hexagonal W₃B₂C₂(21-30) (space group P6₃/mmc); r²SCAN; surface formation energy 3.96 J m⁻²
tetragonal Mg₂SnGeSb₄(312) (space group I-4); r²SCAN; surface formation energy 0.57 J m⁻²
Sr2SF2 (space group P-3m1), (01-13) surface; r²SCAN; surface formation energy 0.55 J m⁻²
cubic NiMn₃N₄(211) (space group Pm-3m); r²SCAN; surface formation energy 1.80 J m⁻²
cubic Ba₂C₃(211) (space group I-43d); r²SCAN; surface formation energy 0.51 J m⁻²
CdGeO3 perovskite (space group Pnma), (121) surface; r²SCAN; surface formation energy 1.08 J m⁻²
tetragonal La₂ZnO₂(102) (space group I4/mmm); r²SCAN; surface formation energy 0.54 J m⁻²
pyrochlore yttrium dititanate(331); r²SCAN; surface formation energy 1.30 J m⁻²
cubic trimagnesium diantimonide(110) (space group Ia-3); r²SCAN; surface formation energy 0.54 J m⁻²
tetragonal HfZrPt₂Ge₂(001) (space group P-4m2); r²SCAN (remark: may be polar); surface formation energy 2.05 J m⁻²
tetragonal stannous sulfide(001) (space group P4₁2₁2); r2SCAN+rVV10; surface formation energy 0.09 J m⁻²
orthorhombic NaCdSb(100) (space group Pnma); r²SCAN; surface formation energy 0.33 J m⁻²
triclinic (C₂H₆)(CH₄)(HCl)₂(PBrF₂) (space group P1), (010)-oriented surface; r2SCAN+rVV10 (remark: perhaps lowered by a distortion); surface formation energy 0.08 J m⁻²
hexagonal Rh₃Sn₂Bi(11-22) (space group P-62m); r²SCAN; surface formation energy 1.34 J m⁻²
orthorhombic Mg₂InGa₄(130) (space group Imm2); r²SCAN; surface formation energy 0.68 J m⁻²
trigonal GaGeCN(10-13) (space group P3m1); r²SCAN (remark: may be polar); surface formation energy 2.39 J m⁻²
orthorhombic CsNaY₃(O₂)F₉(010) (space group Ama2); r2SCAN+rVV10; surface formation energy 0.76 J m⁻²
rhombohedral Rb₆MgTl₆Sn₆(2-1-13) (space group R-3); r²SCAN; surface formation energy 0.29 J m⁻²
tetragonal In₂TeSe₂(211) (space group I4₁md); r2SCAN+rVV10; surface formation energy 0.52 J m⁻²
orthorhombic La₉Bi₇O₁₆Se₈(413) (space group Amm2); r²SCAN; surface formation energy 0.70 J m⁻²
Ag2AuGe2Si3P6 (space group Cm), (010) surface; r²SCAN; surface formation energy 0.55 J m⁻²
orthorhombic CaLaAgSe₂S(011) (space group Cmcm); r²SCAN; surface formation energy 0.52 J m⁻²
trigonal Lu₂ZrN₃(10-13) (space group P-3m1); r²SCAN; surface formation energy 1.81 J m⁻²
tetragonal SiAs₁₂O₂₀(001) (space group I-4); r²SCAN; surface formation energy 0.27 J m⁻²